First-principles data

When N substituting for O near the a-Al2O3/a-InGa3Zn2O8 interface (distance to interface 1 = 5.2 Å, in a-Al2O3, Al coordination number 4) is calculated with r2SCAN meta-GGA (remark: one site in one model; the same calculation in HSE06 missed its lab check), the 0/-1 CTL referenced to the VBM of amorphous InGa3Zn2O8 is 1.46 eV. When N on O's site near the interface of amorphous HfO2 on amorphous InGa3Zn2O8 (5.5 Å into the amorphous HfO2 from interface 1, at a site bonded to 4 Hf) is calculated with r2SCAN meta-GGA (remark: one site in one model; a metastable level in HSE06; the same calculation in HSE06 missed its lab check), the 0/-1 CTL referenced to the VBM of amorphous InGa3Zn2O8 is 1.67 eV.